## zincblende InP (space group F-43m), B_P defect
r2SCAN+rVV10 results
remark: the spin is unsure
unpaired electrons (charge -1): 1
unpaired electrons (charge -2): 0.0
local moment on the B atom (charge -1, in its PAW sphere): 0.15 μB

## interstitial C at the asymmetric 48.9° Σ51 (1 -4 0)/(-10 -2 7) grain boundary in bcc Mo, site no. 104 of 123 in order of increasing energy from a machine-learning potential, 0.81 solutes per nm²
DFT (r2SCAN) results
shortest C-Mo distance: 1.96 Å
Bader charge of the C solute: -1.53 e
Voronoi volume of the C solute: 9.6 Å³

## rutile-phase TiO2 containing 2 Al in place of Ti and 1 vacant O site per 16 formula units, lowest arrangement found, (110) film at -1% biaxial strain, space group Fmm2
DFT-LDA results
remark: not checked against measurements; the rutile cell can't hold a distortion that may lower it; for one orientation of the dopants
strain energy relative to the stress-free cell: 10.5 meV per formula unit
mean in-plane stress (positive if tensile): -5.8 GPa

## amorphous HfO2 with 6.7 OH per nm², reaction O-H* + HfCl4 → O-HfCl3* + HCl at a full inhibitor layer of pyrrole (bound by pyrrole + OH* → C4H4N* + H2O; 3.3 per nm²), 1.19 nm² cell, gas at 10 Pa
transition-state theory on rev-vdW-DF2//r2SCAN+rVV10 results
remark: not checked against measurements; from a constrained structure, not a true saddle; one patch of a glass that a learned potential made; the true top may be higher; with estimated vibrations
log10 of the rate constant of the reaction from the adsorbed state in s⁻¹ (250 °C): 2.0

## hydroxylated bixbyite Y2O3 (111) surface, bridging OH density 3.1 nm⁻², following replacement of 2.1 OH nm⁻² by Cl, 1.94 nm² surface cell
HSE06//r2SCAN+rVV10 results
highest occupied level of the slab's upper half (relative to vacuum): -7.09 eV
lowest unoccupied level of the slab's upper half (relative to vacuum): -1.66 eV

## clean (100) surface of TiN, bis(ethylcyclopentadienyl)ruthenium adsorbed on a full inhibitor layer of 3-hexyne (bound by hexyne → C6H9* + ½ H2; 2.8 per nm²), less one molecule per cell,, 1.78 nm² supercell
rev-vdW-DF2//r2SCAN+rVV10 results
remark: not checked against measurements; its electronic state is in doubt
molecular adsorption energy (negative if bound): -0.90 eV

## AlF/Al3Ta(110) adlayer system with Al termination, surface cell area 1.4 nm²
optB88-vdW//rev-vdW-DF2 results
remark: not checked against measurements; lies above a mixture of thinner and denser layers in rev-vdW-DF2
mean adsorption energy per adsorbate (negative if bound) (2.2 per nm²): -1.58 eV
mean adsorption energy per adsorbate (negative if bound) (4.3 per nm²): -1.67 eV

## chlorine-passivated silicon (001) surface with 2×1 periodicity, reaction Ge2H6(g) + Cl* → GeH3* + GeH3Cl(g) (exchange with a surface group; the two bonds swap partners) at a surface Ge atom next to Si, 2.36 nm² surface cell
RPBE//r2SCAN+rVV10 results
remark: not checked against measurements; a lower path may exist; includes a rearrangement after desorption
overall barrier (largest rise from any state to a later one, desorption included): 3.04 eV

## O2 on Rh(111) in the presence of preadsorbed acac (1.9 ligands/nm²), 1.57 nm² cell, acac: acetylacetonate
optB88-vdW//rev-vdW-DF2 results
remark: the same calculation in rev-vdW-DF2 missed its lab check on clean surfaces
adsorption energy (negative if bound): -1.87 eV

## hydroxylated β-Ga2O3(010) surface (5.8 terminal OH nm⁻², 5.8 bridging OH nm⁻²), reaction O-H* + MoO2Cl2 → O-MoO2Cl* + HCl (first ligand exchange), 1.37 nm² surface cell
RPBE//r2SCAN+rVV10 results
remark: not checked against measurements
adsorption energy before reaction (negative if bound): -0.12 eV
reaction energy (from the separated reactants to the separated products): 0.17 eV
reaction energy (from the separated reactants to the separated products, at the best site found): 0.14 eV
reaction energy (from the separated reactants to the adsorbed products, before desorption): 0.33 eV
desorption energy of the gaseous product: -0.16 eV

## vacancy-compensated Fe-doped HfO2 in the antipolar Pbca structure, 12.5% Fe on cation sites, 3.12% V_O on O sites, zero stress, one Hf28Fe4O62 special quasirandom structure (SQS)
HSE06 on r2SCAN+rVV10 geometries results
remark: not checked against measurements; an electronic state is unsure
calculated band gap (counting any defect levels): 3.82 eV

## an isolated pair of neutral Li and Co atoms, lowest electronic state found, positive if the Co end is positive
scalar-relativistic r2SCAN results
dipole moment (0.3 Å apart): 2.04 D
dipole moment (0.35 Å apart): 2.21 D
dipole moment (0.4 Å apart): 2.35 D
dipole moment (0.45 Å apart): 2.46 D
dipole moment (0.5 Å apart): 2.53 D
dipole moment (0.6 Å apart): 2.49 D

## the reaction cyclo[CH(SiCl3)CHCHCHCH]* → (Cp)* + SiCl3* on Co/Si-terminated CoSi2(110)
harmonic transition-state theory on optB88-vdW//rev-vdW-DF2 results
remark: the same calculation in rev-vdW-DF2 missed its lab check on barriers
log10 of the forward rate constant in s⁻¹ (200 °C): -2.1
log10 of the forward rate constant in s⁻¹ (300 °C): 0.9
log10 of the forward rate constant in s⁻¹ (400 °C): 3.0
log10 of the backward rate constant in s⁻¹ (300 °C, per site at unit coverages): -3.0
log10 of the reaction probability per collision from the gas (300 °C): -5.4

## bare Si(100)-p(2×2) buckled-dimer surface, etch step COF2(g) → COF (on 2 Si) + F (on 1 Si) (COF2 breaking its C-F bond), 1.18 nm² surface cell
HSE06-D3(BJ)//r2SCAN+rVV10 results
remark: not checked against measurements
activation barrier (from the adsorbed state): 0.54 eV
transition-state energy (relative to the separated reactants): -0.84 eV
reverse barrier: 2.00 eV

## elementary step CNH* → CN* + H* at the Hf/N-terminated (100) surface of HfN
optB88-vdW//rev-vdW-DF2 results
remark: the same calculation in rev-vdW-DF2 missed its lab check; the program warned about an electronic state
activation barrier from the adsorbed reactant: 0.84 eV

## Si2 V1 (space group P6_222), isolated [2-1-10] wire in vacuum, 0.65 nm in diameter,, periodic V4Si8 cell of 12 atoms, current parallel to the wire, at 300 K
PBEsol on rescaled r2SCAN geometries results
remark: not checked against measurements; partly reconstructed from the ideal cut; functionals differ widely on its moments
ballistic conductance: 2.32 G₀
ballistic conductance per cross-sectional area: 0.546 ×10¹⁵ S/m²
ratio to the bulk's ballistic conductance per area: 1.27
ratio to the bulk's conductivity (at the same constant relaxation time): 1.67
share of the ballistic conductance in the majority spin channel: 40 %